{"compound": "α-cristobalite SiO2(101) at a hydroxyl coverage of 4.9 nm⁻² (one OH per silanol Si)", "system": "reaction O-Sn(NMe2)2(OH)* + H2O → O-Sn(NMe2)(OH)2* + HNMe2 (co-reactant's ligand exchange; following O-H* + Sn(NMe2)4 → O-Sn(NMe2)3* + HNMe2 and then O-Sn(NMe2)3* + H2O → O-Sn(NMe2)2(OH)* + HNMe2; the grafted Sn is bonded to one O of the surface), 1.63 nm² supercell", "method": "r2SCAN+rVV10", "remark": "this method missed its lab check on barriers", "intrinsic activation energy (adsorbed state to transition state) [eV]": 0.26, "ΔE‡ relative to separated reactants [eV]": -0.56, "E(TS) − E(adsorbed products) [eV]": 0.91, "overall activation energy (maximum energy increase from any state to any later state, including desorption) [eV]": 1.28}
{"compound": "clean Ge(111)-2x2, adatom model", "system": "reaction P(SiH3)3(g) → P(SiH3)2* + SiH3* (dissociative adsorption; P(SiH3)2 goes to the Ge adatom and SiH3 to the Ge rest atom) at an adatom and the nearest rest atom (bare Ge and bare Ge), 1.66 nm² surface cell", "method": "rev-vdW-DF2//r2SCAN+rVV10", "remark": "r2SCAN+rVV10 missed its lab check on barriers", "ΔE‡ (from the adsorbed state) [eV]": 0.32, "apparent activation energy (TS relative to the separated reactants) [eV]": -0.26, "energy barrier of the reverse step [eV]": 0.94, "overall energy barrier (largest rise from any state to a later one) [eV]": 0.32}
{"compound": "Si(110) with a single hydrogen atom chemisorbed on each first-layer silicon atom", "system": "etch step (*Si)(*SiH)2Si• + C2F6(g) → (*Si)(*SiH)2SiF + CF3(CF2)(g) (the dangling bond taking F from C2F6), 1.25 nm² surface cell", "method": "r2SCAN+rVV10", "remark": "this method missed its lab check on barriers; semilocal DFT tends to lower or remove radicals' barriers", "barrier height ΔE‡ above the adsorbed pre-reaction complex [eV]": 1.07, "E(TS) − E(separated reactants) [eV]": 0.89, "E(TS) − E(adsorbed products) [eV]": 1.62, "overall activation energy (maximum energy rise from any state to any later state, desorption included) [eV]": 1.07}
{"compound": "a-Si2N2O slab carrying 1.7 NH2, 3.4 OH and 3.4 NH per nm² of surface", "system": "etch step (*NH)2(*O)SiF + HCl(g) → (*NH)2SiClF + *OH (HCl breaking the Si-O back bond), cleaving the 1.64 Å bond of the Si initially bound to F, O, N and N at 1.59, 1.64, 1.69 and 1.71 Å, respectively, 1.18 nm² slab cell", "method": "HSE06-D3(BJ)//r2SCAN+rVV10", "remark": "r2SCAN+rVV10 missed its lab check on barriers; a higher saddle may lie on the way; a proton is already shared or passed in the adsorbed state; its edge-sharing tetrahedra may be unusually reactive; one patch of a glass that a learned potential made; one site of one small amorphous model; the surface is metastable, as it has a lower form", "barrier height ΔE‡ above the adsorbed pre-reaction complex [eV]": 1.94}
{"compound": "clean SrO-terminated (001) surface of tetragonal SrTiO3", "system": "etch step CF3I(g) → CF3 (on 1 O and 2 Sr) + I (on 2 Sr), with the surface's Ti-O, Sr-O and Sr-O parted (CF3I breaking its C-I bond), 1.21 nm² surface cell", "method": "RPBE//r2SCAN+rVV10", "remark": "not checked against measurements", "barrier height measured from the adsorbed state [eV]": 1.94, "energy of the transition state relative to the isolated reactants [eV]": 1.42, "Eb,rev [eV]": 4.54}
{"compound": "bare β-Si3N4(0001)", "system": "reaction AlMe2* → AlMe* + Me* (further dissociation; following AlMe3 → AlMe2* + Me*; the grafted Al is bonded to three N and one Si of the surface), 1.50 nm² supercell", "method": "HSE06-D3(BJ)//r2SCAN+rVV10", "remark": "not checked against measurements; a ligand had already left the adsorbed group, unlike in the equation; a lower path may exist; the starting fragment isn't quite the equation's", "Ea [eV]": 1.25, "Ea (reverse) [eV]": 0.85}
{"compound": "InP(110) at zero adsorbate coverage", "system": "etch step CHF3(g) → CHF2 (on 1 P) + F (on 1 In) (CHF3 breaking its C-F bond), 1.47 nm² surface cell", "method": "HSE06-D3(BJ)//r2SCAN+rVV10", "remark": "not checked against measurements", "barrier height measured from the adsorbed state [eV]": 1.49, "energy of the transition state relative to the isolated reactants [eV]": 1.17, "Eb,rev [eV]": 1.87, "overall barrier (largest rise from any state to a later one) [eV]": 1.49}
{"compound": "hydroxylated monoclinic HfO2(-111), with 2.3 terminal OH and 2.3 bridging OH per nm²", "system": "reaction O-H* + O-Hf(OtBu)3* → (O)2Hf(OtBu)2* + tBuOH (later ligand exchange; following O-H* + Hf(OtBu)4 → O-Hf(OtBu)3* + tBuOH; the grafted Hf is bonded to two O of the surface), 1.31 nm² cell", "method": "rev-vdW-DF2//r2SCAN+rVV10", "remark": "r2SCAN+rVV10 missed its lab check on barriers; a higher saddle may lie on the way; a lower path may exist; may be largely strain; the saddle may be that of another motion", "activation energy Ea [eV]": 1.43, "reverse activation barrier measured from the adsorbed final state [eV]": 0.21}
{"compound": "bare Co(0001) surface", "system": "reaction NMe2* → NMe* + CH3* (ligand's decomposition on a metal; following HNMe2 → NMe2* + H), 0.84 nm² surface cell", "method": "rev-vdW-DF2//r2SCAN+rVV10", "remark": "not checked against measurements", "activation energy Ea [eV]": 1.26, "energy barrier of the reverse step [eV]": 1.73}
{"compound": "Si0.5Ge0.5(100), with OH on each dimer's Si and H on its Ge, on alternate sides of the row", "system": "etch step (*Ge)2(*GeH)Si(OH) + HF(g) → (*Ge)(*GeH)SiF(OH) + *GeH (HF breaking the Si-Ge back bond), at the Si that starts bonded to O at 1.66, Ge at 2.38, Ge at 2.39 and Ge at 2.46 Å, whose 2.38 Å bond breaks, 1.22 nm² cell", "method": "RPBE//r2SCAN+rVV10", "remark": "r2SCAN+rVV10 missed its lab check on barriers; one random arrangement of the alloy", "barrier height ΔE‡ above the adsorbed pre-reaction complex [eV]": 1.74, "E(TS) − E(separated reactants) [eV]": 1.40, "Ea (reverse) [eV]": 1.54}
{"compound": "amorphous phase of AlN", "system": "reaction Al-N + H2S → Al-SH + H-N of one molecule with one Al-N bond, for the bond with the lowest-energy transition state found", "method": "PBE0-D3(BJ) on r2SCAN+rVV10 geometries", "remark": "barely checked against measurements; a learned potential made the glass; probably about 0.2 eV too low, to judge by coupled cluster on molecules; the search is unsure in glasses with a metal; the molecule may have easier ways to react; the attacked bond doesn't fully break", "ΔE‡ relative to the molecule's lowest minimum beside the bond [eV]": 0.61}
{"compound": "hydroxylated monoclinic-phase ZrO2 (-111), bridging OH site density 4.5 per nm²", "system": "reaction O-Zr(C5H5)(NMe2)2* + O3 → O-Zr(C5H5)(NMe2)(NMeCH2-OOOH)* (oxidant's insertion; following O-H* + ZrCp(NMe2)3 → O-Zr(C5H5)(NMe2)2* + HNMe2; the grafted Zr is bonded to two O of the surface), 1.33 nm² surface cell", "method": "r2SCAN+rVV10", "remark": "not checked against measurements; a barrierless path may exist; a lower path may exist; a spin crossing wasn't calculated; an electron probably moves on adsorption; one determinant describes ozone poorly; other bonds change too; the surface has already gained unpaired spins", "ΔE‡ (from the adsorbed state) [eV]": 1.05}
{"compound": "amorphous phase of Hf2Si2O5N2", "system": "reaction Hf-O + NH3 → Hf-NH2 + H-O of one molecule with one Hf-O bond, breaking one 2.02 Å bond, chosen for its low saddle-point energy, between an attacked Hf with 6 O ligands and a leaving O linking 2 Hf at an angle of 104°", "method": "PBE0-D3(BJ) on r2SCAN+rVV10 geometries", "remark": "barely checked against measurements; a learned potential made the glass; other bonds change too; probably about 0.2 eV too low, to judge by coupled cluster on molecules; the search is unsure in glasses with a metal; includes the molecule's move from another atom, where it may react more easily", "ΔE‡ relative to the molecule's lowest minimum beside the bond [eV]": 0.34}
{"compound": "hydroxylated α-Al2O3(0001), with 15.3 bridging OH per nm²", "system": "reaction O-H* + SiBr4 → O-SiBr3* + HBr (first ligand exchange), 1.37 nm² supercell", "method": "rev-vdW-DF2//r2SCAN+rVV10", "remark": "r2SCAN+rVV10 missed its lab check on barriers", "intrinsic activation energy (adsorbed state to transition state) [eV]": 0.91, "ΔE‡ relative to separated reactants [eV]": 0.42, "overall activation energy (maximum energy increase from any state to any later state, including desorption) [eV]": 0.91}
{"compound": "GaAs(110) with OH on every surface Ga and H on every surface As, one per atom", "system": "reaction O-H* + AlMe3 → O-AlMe2* + CH4 (first ligand exchange), 1.35 nm² surface cell", "method": "r2SCAN+rVV10", "remark": "this method missed its lab check on barriers", "ΔE‡ (from the adsorbed state) [eV]": 0.77, "apparent activation energy (TS relative to the separated reactants) [eV]": -0.81, "reverse activation barrier measured from the adsorbed final state [eV]": 2.11}
{"compound": "hydroxylated anatase TiO2(001), with 4.7 terminal OH per nm²", "system": "reaction O-H* + O-Ti(C5Me5)(OMe)2* → (O)2Ti(C5Me5)(OMe)* + MeOH (later ligand exchange; following O-H* + Ti(C5Me5)(OMe)3 → O-Ti(C5Me5)(OMe)2* + MeOH; the grafted Ti is bonded to one O of the surface), 1.28 nm² cell", "method": "ωB97M-V//r2SCAN+rVV10", "remark": "r2SCAN+rVV10 missed its lab check on barriers; a lower path may exist", "activation energy Ea [eV]": 0.46, "reverse activation barrier measured from the adsorbed final state [eV]": 0.31, "overall activation energy, largest rise from any state to a later one, with desorption included [eV]": 0.60}